1. one added water molecule (whole or as two hydroxyls) in amorphous Ga-Zn oxide (Ga:Zn = 1:1), at a site beside a void where it rests at charge 0 as two hydroxyls, with O bonded to Zn at 2.01 Å, Zn at 2.04 Å, Zn at 2.07 Å, and O bonded to Zn at 1.95 Å, Zn at 1.97 Å, Zn at 2.15 Å: HSE06 (relaxed in HSE06) (remark: a learned potential made the glass; not checked against measurements, and a related check on crystals missed; one site in one model; includes a lasting rearrangement of the glass) energy of two hydroxyls relative to the intact molecule -0.85 eV